Simulation summary

* Au substituting for Si at the Σ5 (310)[001] symmetric tilt grain boundary in diamond-cubic Si, substituting for Si 1.9 Å from the boundary plane, charge 0, one solute atom per 0.94 nm²: r²SCAN (remark: not checked against measurements) segregation energy from a substitutional site in bulk Si (negative if bound) -0.65 eV